The reaction O-Hf(NEtMe)3* + H2 → O-HfH(NEtMe)2* + HNEtMe (co-reactant's ligand exchange; following O-H* + Hf(NEtMe)4 → O-Hf(NEtMe)3* + HNEtMe; the grafted Hf is bonded to one O and one OH of the surface) on SiO₂(101) surface (α-cristobalite) bearing 4.9 OH/nm² as single silanols (1.63 nm² slab cell) was studied in r²SCAN+rVV10, where its bond distance of the new Hf-H bond in the product state equals 1.89 angstrom.